Computed values

With GGA-PBEsol, we obtain for rhombohedral AlGaO3 in No. 161 (-0.5% axial strain in the [0001] direction) a directionally averaged hole effective mass (harmonic mean) of 1.515 m_0 and a strain energy of 0.282 meV atom⁻¹. With PBE+D3(BJ), we obtain for litharge (PbO) a directionally averaged hole effective mass (harmonic mean) of 2.960 m_0. With r2SCAN meta-GGA, we obtain for trigonal Ga5AlN6 in No. 156 (-1.5% biaxial strain parallel to (0001)) a directionally averaged hole effective mass (harmonic mean) of 0.560 m_0, a strain energy of 7.443 meV atom⁻¹ and a mean in-plane stress σ∥ (positive = tensile) of -7.259 GPa. Calculations on tetragonal ScLuIn2O6 in No. 121 with GGA-PBE yield a directionally averaged hole effective mass (harmonic mean) of 0.780 m_0.